DFT results

## Ni2GeSi [Pmc21], (010) surface, 5.7 Å film
revPBE results
remark: doubtful: it includes the strain energy of another functional's geometry
surface energy σ: 1.88 J m⁻²